First-principles data

BiSnY₂ (Cmcm)
functional: r2SCAN+rVV10
mean atoms-in-molecules (AIM) basin volume for Y: 17.7 Å^3
mean atoms-in-molecules (AIM) basin volume for Sn: 37.5 Å^3
mean atoms-in-molecules (AIM) basin volume for Bi: 44.0 Å^3

SnRh₅Ti₂ (Pbam)
functional: r2SCAN meta-GGA
mean atoms-in-molecules (AIM) basin volume for Ti: 9.2 Å^3
mean atoms-in-molecules (AIM) basin volume for Rh: 16.8 Å^3
mean atoms-in-molecules (AIM) basin volume for Sn: 15.8 Å^3

AlZn₂Rh (I4/mmm)
functional: r2SCAN meta-GGA
mean atoms-in-molecules (AIM) basin volume for Rh: 21.0 Å^3
mean atoms-in-molecules (AIM) basin volume for Zn: 13.0 Å^3
mean atoms-in-molecules (AIM) basin volume for Al: 7.2 Å^3

Al₃ZnSr (Cmcm)
functional: r2SCAN meta-GGA
mean atoms-in-molecules (AIM) basin volume for Sr: 19.2 Å^3
mean atoms-in-molecules (AIM) basin volume for Zn: 26.0 Å^3
mean atoms-in-molecules (AIM) basin volume for Al: 20.1 Å^3

ZnIr₂Ta (I4/mmm)
functional: r2SCAN meta-GGA
mean atoms-in-molecules (AIM) basin volume for Ta: 11.8 Å^3
mean atoms-in-molecules (AIM) basin volume for Ir: 18.5 Å^3
mean atoms-in-molecules (AIM) basin volume for Zn: 10.4 Å^3

Cu2Fe3Ti(PO4)6 (P1)
functional: r2SCAN+U
mean atoms-in-molecules (AIM) basin volume for Cu: 10.5 Å^3
mean atoms-in-molecules (AIM) basin volume for Fe: 7.4 Å^3
mean atoms-in-molecules (AIM) basin volume for Ti: 6.8 Å^3
mean atoms-in-molecules (AIM) basin volume for P: 2.8 Å^3
mean atoms-in-molecules (AIM) basin volume for O: 15.0 Å^3

Ga₂Pd₄LaCa₂ (C2/m)
functional: r2SCAN meta-GGA
mean atoms-in-molecules (AIM) basin volume for Ca: 14.4 Å^3
mean atoms-in-molecules (AIM) basin volume for La: 23.1 Å^3
mean atoms-in-molecules (AIM) basin volume for Pd: 24.8 Å^3
mean atoms-in-molecules (AIM) basin volume for Ga: 19.9 Å^3

RhTa₂C (R3̄m)
functional: r2SCAN meta-GGA
mean atoms-in-molecules (AIM) basin volume for Ta: 12.6 Å^3
mean atoms-in-molecules (AIM) basin volume for Rh: 19.4 Å^3
mean atoms-in-molecules (AIM) basin volume for C: 10.7 Å^3

UTlKI₆ (P3̄1c)
functional: r2SCAN+U
mean atoms-in-molecules (AIM) basin volume for K: 24.5 Å^3
mean atoms-in-molecules (AIM) basin volume for Tl: 34.5 Å^3
mean atoms-in-molecules (AIM) basin volume for U: 22.0 Å^3
mean atoms-in-molecules (AIM) basin volume for I: 56.6 Å^3

RbNbO₉S₂ (Pnma)
functional: r2SCAN meta-GGA
mean atoms-in-molecules (AIM) basin volume for Rb: 28.2 Å^3
mean atoms-in-molecules (AIM) basin volume for Nb: 9.7 Å^3
mean atoms-in-molecules (AIM) basin volume for S: 3.5 Å^3
mean atoms-in-molecules (AIM) basin volume for O: 16.6 Å^3

LaPd2Zn2 (I4/mmm)
functional: r2SCAN meta-GGA
mean atoms-in-molecules (AIM) basin volume for La: 22.1 Å^3
mean atoms-in-molecules (AIM) basin volume for Pd: 22.4 Å^3
mean atoms-in-molecules (AIM) basin volume for Zn: 15.2 Å^3

Sc₂Ba₂O₅ (C2/c)
functional: r2SCAN meta-GGA
mean atoms-in-molecules (AIM) basin volume for Ba: 24.9 Å^3
mean atoms-in-molecules (AIM) basin volume for Sc: 10.0 Å^3
mean atoms-in-molecules (AIM) basin volume for O: 17.8 Å^3

C₉H₁₈F₃O₃STe₂ (P1̄)
functional: r2SCAN+rVV10
mean atoms-in-molecules (AIM) basin volume for C: 8.5 Å^3
mean atoms-in-molecules (AIM) basin volume for H: 6.7 Å^3
mean atoms-in-molecules (AIM) basin volume for O: 18.6 Å^3
mean atoms-in-molecules (AIM) basin volume for Te: 31.8 Å^3
mean atoms-in-molecules (AIM) basin volume for S: 4.9 Å^3
mean atoms-in-molecules (AIM) basin volume for F: 15.1 Å^3

V₄MgO₈ (C2)
functional: r2SCAN+U
mean atoms-in-molecules (AIM) basin volume for Mg: 5.4 Å^3
mean atoms-in-molecules (AIM) basin volume for V: 7.4 Å^3
mean atoms-in-molecules (AIM) basin volume for O: 13.8 Å^3

Cd2Sn3O8 (C2/m)
functional: r2SCAN meta-GGA
mean atoms-in-molecules (AIM) basin volume for Cd: 16.3 Å^3
mean atoms-in-molecules (AIM) basin volume for Sn: 10.1 Å^3
mean atoms-in-molecules (AIM) basin volume for O: 14.2 Å^3

CdNa₂SiS₄ (I4̄)
functional: r2SCAN meta-GGA
mean atoms-in-molecules (AIM) basin volume for Na: 10.6 Å^3
mean atoms-in-molecules (AIM) basin volume for Cd: 20.6 Å^3
mean atoms-in-molecules (AIM) basin volume for Si: 5.8 Å^3
mean atoms-in-molecules (AIM) basin volume for S: 36.3 Å^3